Computed values

C6H8Cl2CuN2 (C2/m) | r²SCAN+rVV10 shifted to the HSE06 gap | n(589 nm) at 26° from c 1.74 | index of refraction at 42° to the a-axis for a wavelength of 589 nm 1.90 | real part of the refractive index for E ∥ b at 589 nm 1.92
Bi1 Mg2 Sn1 (P4/mmm) | r²SCAN+rVV10 | N(E_F) including spin-orbit coupling 0.40 per eV per atom
B2 Ba1 La1 O6 (R-3) | r²SCAN | magnetization M 0.10 μB per atom
B2 Ge1 Mg2 Ru5 (P4/mbm) | r²SCAN | absolute value of eQV_zz/h at the germanium nucleus 33.8 MHz | highest-frequency Ge NQR line 5.63 MHz | principal EFG component V_zz at the B site 0.34 ×10²¹ V/m² | asymmetry parameter η of the B EFG tensor 0.24 | absolute value of eQV_zz/h at the boron nucleus 0.331 MHz | highest-frequency B NQR line 0.167 MHz
Ir1 Pt2 S6 (C2/m) | r²SCAN+rVV10 | L* 67 | CIELAB a* 2 | CIELAB yellow-blue coordinate b* -3 | C* value in CIELAB color space 4
Cl12 La7 Tl1 (R-3) | r²SCAN+rVV10 | magnetization M 0.10 μB per atom
Cr1 Mg30 O32 Zn1 (P4/mmm) | r²SCAN+U | shortest Zn–O bond length 2.00 angstrom | shortest Mg–O bond length 2.04 angstrom | shortest Cr–O bond length 2.10 angstrom
In4 Rh5 Zn1 (P4/mmm) | r²SCAN | Rh 4d orbital occupancy per atom 8.5 | barycentre of the filled part of the Rh 4d band referenced to the Fermi energy -2.49 eV | Zn 3d orbital occupancy per atom 10 | barycentre of the filled part of the Zn 3d band referenced to the Fermi energy -7.07 eV | In 5s orbital occupancy per atom 1.0 | barycentre of the filled part of the In 5s band referenced to the Fermi energy -7.04 eV
Ag1 Ba1 P1 (Cmcm) | r²SCAN | r2SCAN band gap without spin-orbit coupling 0.36 eV
Ca3Pd2Au9 (Immm) | r²SCAN | average Bader volume of Ca 13.6 Å3 | average Bader volume of Pd 17.8 Å3 | average Bader volume of Au 23.2 Å3
Al1 Rh4 Sc3 (R-3m) | r²SCAN | E_form -1.10 eV atom⁻¹
Hf6ZrTi (Amm2) | r²SCAN | Hf 5d projected DOS at the Fermi level (states/eV per Hf atom) 0.54 | Zr 4d projected DOS at the Fermi level (states/eV per Zr atom) 0.61 | Ti 3d projected DOS at the Fermi level (states/eV per Ti atom) 0.93